Calculated properties

gaseous SiH(NH2), name: amidohydridosilicon | ωB97M-V//ωB97X-D3(BJ) | change in the cation's energy on relaxing from the neutral's geometry -0.36 eV
gaseous SiH(vinyl), name: hydrido(vinyl)silicon | ωB97M-V//ωB97X-D3(BJ) | change in the cation's energy on relaxing from the neutral's geometry -0.44 eV | change in the anion's energy on relaxing from the neutral's geometry -0.06 eV
gaseous C2F5, name: pentafluoroethyl radical | ωB97M-V//ωB97X-D3(BJ) | change in the cation's energy on relaxing from the neutral's geometry -1.44 eV | change in the anion's energy on relaxing from the neutral's geometry -1.07 eV
gaseous Si(allyl)F3, name: (allyl)trifluorosilane | ωB97M-V//ωB97X-D3(BJ) | change in the cation's energy on relaxing from the neutral's geometry -0.52 eV
gaseous SnMeCl, name: chloro(methyl)tin | ωB97M-V//ωB97X-D3(BJ) | change in the cation's energy on relaxing from the neutral's geometry -0.27 eV | change in the anion's energy on relaxing from the neutral's geometry -0.15 eV
gaseous In(CH2SiMe3)Cl2, name: dichloro(trimethylsilylmethyl)indium | ωB97M-V//ωB97X-D3(BJ) | change in the cation's energy on relaxing from the neutral's geometry -0.74 eV | change in the anion's energy on relaxing from the neutral's geometry -1.52 eV
gaseous ZnEt(iBu), name: ethyl(isobutyl)zinc | ωB97M-V//ωB97X-D3(BJ) | change in the cation's energy on relaxing from the neutral's geometry -0.45 eV
gaseous SeO2Br, name: bromodioxoselenium | ωB97M-V//ωB97X-D3(BJ) (remark: spin-contaminated) | change in the cation's energy on relaxing from the neutral's geometry (the cation is rearranged) -2.07 eV
gaseous SnI4, name: tin tetraiodide | ωB97M-V//ωB97X-D3(BJ) | change in the cation's energy on relaxing from the neutral's geometry -0.66 eV | change in the anion's energy on relaxing from the neutral's geometry -0.92 eV
gaseous TiHF2, name: difluorohydridotitanium | ωB97M-V//ωB97X-D3(BJ) | change in the cation's energy on relaxing from the neutral's geometry -0.47 eV | change in the anion's energy on relaxing from the neutral's geometry -0.23 eV
gaseous ReCl4, name: rhenium tetrachloride | ωB97M-V//ωB97X-D3(BJ) | change in the cation's energy on relaxing from the neutral's geometry -0.61 eV | change in the anion's energy on relaxing from the neutral's geometry -1.23 eV
gaseous Nb(NtBu)(NEt2)3, name: (tert-butylimido)tris(diethylamido)niobium (TBTDEN) | ωB97M-V//ωB97X-D3(BJ) | change in the cation's energy on relaxing from the neutral's geometry -0.50 eV
gaseous dmbd, name: 2,3-dimethyl-1,3-butadiene | ωB97M-V//ωB97X-D3(BJ) | change in the cation's energy on relaxing from the neutral's geometry -0.22 eV
gaseous CoBr3, name: cobalt tribromide | ωB97M-V//ωB97X-D3(BJ) | change in the cation's energy on relaxing from the neutral's geometry (the cation is rearranged) -0.77 eV
gaseous MoH3, name: molybdenum trihydride | ωB97M-V//ωB97X-D3(BJ) | change in the cation's energy on relaxing from the neutral's geometry (the cation is rearranged) -1.44 eV | change in the anion's energy on relaxing from the neutral's geometry -0.63 eV
gaseous GaCl(NMe2)2, name: chlorobis(dimethylamido)gallium | ωB97M-V//ωB97X-D3(BJ) | change in the cation's energy on relaxing from the neutral's geometry -0.29 eV
gaseous Mg(SMe)2, name: bis(methanethiolato)magnesium | ωB97M-V//ωB97X-D3(BJ) | change in the cation's energy on relaxing from the neutral's geometry -0.26 eV | change in the anion's energy on relaxing from the neutral's geometry -0.69 eV
gaseous Hf(OMe), name: methoxohafnium | ωB97M-V//ωB97X-D3(BJ) (remark: spin-contaminated) | change in the cation's energy on relaxing from the neutral's geometry -0.17 eV
gaseous NbCl2, name: niobium dichloride | ωB97M-V//ωB97X-D3(BJ) | change in the cation's energy on relaxing from the neutral's geometry -0.21 eV
gaseous WF3Cl2, name: dichlorotrifluorotungsten | ωB97M-V//ωB97X-D3(BJ) | change in the cation's energy on relaxing from the neutral's geometry -0.52 eV | change in the anion's energy on relaxing from the neutral's geometry -0.77 eV
gaseous Os(OH)2, name: dihydroxoosmium | ωB97M-V//ωB97X-D3(BJ) (remark: a ground state's spin is unsure; not a one-electron transition, so may not be a spectrum's first strong band) | change in the cation's energy on relaxing from the neutral's geometry -0.36 eV
gaseous SnF3(NH2), name: amidotrifluorotin | ωB97M-V//ωB97X-D3(BJ) | change in the cation's energy on relaxing from the neutral's geometry -1.02 eV | change in the anion's energy on relaxing from the neutral's geometry -1.12 eV
gaseous CF3COF, name: trifluoroacetyl fluoride | ωB97M-V//ωB97X-D3(BJ) | change in the cation's energy on relaxing from the neutral's geometry -0.65 eV
gaseous Mg(iPr-amd), name: (N,N'-diisopropylacetamidinato)magnesium | ωB97M-V//ωB97X-D3(BJ) | change in the cation's energy on relaxing from the neutral's geometry -0.17 eV | change in the anion's energy on relaxing from the neutral's geometry -0.14 eV